Calculated properties

a perovskite superlattice with SrTiO$_{3}$ and CaTiO$_{3}$ layered parallel to the (110) plane (1 and 3 cation planes in turn, stress-free, space group Pcc2, pseudocubic axes a ≤ b) was studied in PBEsol on r²SCAN+rVV10 geometries (remark: not checked against measurements), where its average Born effective charge of Sr along the a axis equals 2.49 e, its mean Sr BEC along b equals 2.49 e, its mean Z*$_{cc}$(Sr) equals 2.58 e, its average Born effective charge of Ca along the a axis equals 2.49 e, its mean Ca BEC along b equals 2.49 e and its mean Z*$_{cc}$(Ca) equals 2.56 e.